Formula & Symmetry & System & Method & Remark & Result & expt. \\
\hline
Zn4Mg3S2Se5 & R3m, #160 & - & r2SCAN & - & lattice constant a 4.026 angstrom; length of lattice vector c 69.44 angstrom & - \\
Al2ScLa & P4/mmm, #123 & zinc atom occupying an aluminum lattice site, 5% Zn-doped & LDA & - & electronic density of states near the Fermi level (within about 0.4 eV) 0.630 states/eV per atom & - \\
Ga3Cu11 & Pm, #6 & neutral gallium vacancy (site 2 of 2), calculated in a cell of 28 atoms & HSE12s & - & electronic density of states near the Fermi level (within about 0.4 eV) 0.231 states/eV per atom & - \\
cubic trizirconium tetranitride & - & manganese atom occupying a zirconium lattice site, 1 of 12 replaced & DD-r²SCANH & doubtful: the moment doesn't fit the electron count, so bands are partly filled on this k-mesh & calculated largest Eg near the Fermi energy 0.380 eV; calculated energy gap between occupied and unoccupied states 0.000 eV; total spin magnetic moment of the cell 3.75 μ_B; largest atomic spin magnetic moment 3.748 μ_B & undoped Zr3N4 (cubic (c-Zr3N4), I-43d): band gap 1.6 eV \\
Rh3Ga4 & R-3m & neutral Ga vacancy (11-fold site), 28-atom cell, Rh-rich & r2SCAN & - & E_f 1.0 eV & - \\
In3NP2 & Imm2, #44 & silicon atom occupying a phosphorus lattice site, 1 of 10 replaced & HSE06 & - & calculated energy gap between occupied and unoccupied states 0.000 eV & - \\
Al5Cu3NiCo & P4mm, #99 & (110) surface, film thickness 4.1 Å & HSE06 & doubtful & spin polarization around the Fermi energy -10.76 % & - \\
SnGe2SeTe2 & Cm, #8 & (010) surface, film thickness 6.3 Å & PBEsol & - & E_vac − E_VBM 4.6 eV & - \\
Sn2Ir2Ba & P4/nmm, #129 & - & rev-vdW-DF2 & - & calculated bandgap 0.0 eV & - \\
Al5Co2Ta & P2/m, #10 & - & LDA & - & electronic density of states near the Fermi level (within about 0.4 eV) 0.626 states/eV per atom & - \\
PbAl7Ir4Ta4 & C2/m, #12 & well-separated dopants & HSEsol & - & electronic density of states near the Fermi level (within about 0.4 eV) 0.260 states/eV per atom & - \\
MoV2Se6 & P-1, #2 & tungsten atom occupying a molybdenum lattice site, 1 of 4 replaced & SOGGA & doubtful: it includes the strain energy of another functional's geometry & energy of substitution 0.4 eV & - \\
Pt4RhV5 & P4/mmm, #123 & (110) surface, film thickness 5.7 Å & HSE06 & - & workfunction 4.7 eV & - \\
Ga2InTeSe2 & P1, #1 & - & r²SCAN+D3(BJ) & - & lattice constant a 3.938 angstrom; unit-cell parameter b 8.705 angstrom; length of lattice vector c 10.44 angstrom & - \\
rutile-type silicon(IV) oxide & - & (001) surface, film thickness 9.4 Å & r²SCAN+D3(BJ) & - & γ_surf 3.2 J/m² & SiO2 (phase not stated): mean surface energy 0.2577 J/m² (powder, filler surface in air, sum of dispersion and polar components, gravimetric wetting measurement) \\
Ni8PtCo4 & C2/m, #12 & (100) surface, film thickness 7.8 Å & HSE06 & - & workfunction 4.1 eV & - \\